{"formula": "Ti at the Σ11 (332)[1-10] symmetric tilt grain boundary in bcc Mo", "case": "most stable site, one solute atom per 0.93 nm²", "xc": "r2SCAN", "nearest Mo neighbor distance of the Ti solute [Å]": 2.70, "Bader charge on the Ti solute atom [e]": 1.22, "atomic volume of the Ti solute (Voronoi) [Å^3]": 18.3}